First-principles data

The point defect Ga<sub>B</sub> in B3 Ca4 Li1 N6 (Im-3m, no. 229) (1 in 6) was studied in PBEsol, where its computed widest DOS gap near the Fermi level E<sub>F</sub> equals 1.790 eV and its computed energy of the lowest unoccupied state relative to the highest occupied state equals 1.790 eV.
Au5 La1 Y4(110) surface (P4/mmm, no. 123) (7.5 Å film) was studied in r2SCAN+SOC, where its near-Fermi-level density of states (DOS, window half-width ≈ 0.2 eV) equals 0.771 states/eV per atom.
Within optB88-vdW, Au1 Ga1 Zr1(11-20) surface (P-6m2, no. 187) (4.3 Å film) is found to have a work function φ of 4.66 eV.
A neutral Ti-on-Fe antisite in Ti2Fe2Rh2GaAl (P-4m2) (32-atom cell, from the pure elements) was studied in MACE-MPA-0 (machine-learned potential), where its formation energy E<sub>f</sub> equals 0.79 eV.
Hf2 La2 O5 Se2 (I4/mmm, no. 139) was studied in MACE-MPA-0 (machine-learned potential), where its volume equals 18.9 Å³/atom.
Within r²SCAN, As7 Cu6 Pb1 Pt2 Sr4 (Cm, no. 8) (far pair) (remark: doubtful: the cells may differ in a second way, such as a distortion that only some of them made, so their differences needn't come from the stated change) is found to have a pair interaction energy E<sub>int</sub> (negative values indicate attraction) of -0.210 eV.
Within HSE06+D3(BJ), the point defect V<sub>Se</sub><sup>0</sup> (site 1 of 5) in Hf1 Pt4 Se10 (P-3m1, no. 164) (45-atom cell, from the pure elements) (remark: doubtful: it includes the strain energy of another functional's geometry) is found to have a formation energy E<sub>f</sub> of 2.64 eV.
C1 N2 Na2(010) surface (C2/m, no. 12) (19.8 Å film) was studied in PBEsol, where its VBM depth below vacuum equals 4.42 eV.
Within HSE06, the (010) surface of CaRuGa2 (Pnma) (10.2 Å film) is found to have a near-Fermi-level density of states (DOS, window half-width ≈ 0.2 eV) of 0.404 states/eV per atom.
Cu1 Ni2 Ru2(110) surface (I4/mmm, no. 139) (7.4 Å film) was studied in r²SCAN, where its surface formation energy equals 2.67 J m-2.
Within HSE06, Pd2F5 (P-1) is found to have a near-Fermi-level density of states (DOS, window half-width ≈ 0.4 eV) of 0.252 states/eV per atom.
Within PBEsol, Cu1 Ga3 Sc2(11-20) surface (P3m1, no. 156) (8.4 Å film) is found to have a near-Fermi-level density of states (DOS, window half-width ≈ 0.2 eV) of 0.733 states/eV per atom.